- NaKHgTe (F-43m): DFT-PBEsol (remark: without LO-TO splitting) highest zone-center phonon frequency 138 cm⁻¹
- Sc2PbSnO6 (R3), +1% isotropic strain within the (0001) plane: DFT-PBEsol (remark: without LO-TO splitting) highest zone-center phonon frequency 640 cm⁻¹
- TiAg3 (P63/mmc), +2% isotropic strain within the (0001) plane: HSE03 (remark: doubtful) volume 18.2 Å³ per atom
- Pb3Hg2Se3Te2 (Cm): DFT-PBEsol formation energy -0.28 eV per atom
- LaAlPAs (R3m): DFT-r2SCAN (remark: without LO-TO splitting) highest zone-center phonon frequency 421 cm⁻¹
- LaYV2O8 (I-4), -1% isotropic strain within the (100) plane: DFT-r2SCAN volume 12.5 Å³ per atom
- InAlB2N4 (I-42m): PET-OMAD-S (machine-learned potential) elastic constant C44 156.1 GPa, Poisson's ratio (Hill average) 0.246, Vickers hardness (empirical estimate) 21.41 GPa, longitudinal speed of sound in a polycrystal 9.100 km/s, transverse speed of sound in a polycrystal 5.284 km/s, elastic Debye temperature 840.2 K
- SrMg2In (F-43m): DFT-HSE06 bulk modulus 32 GPa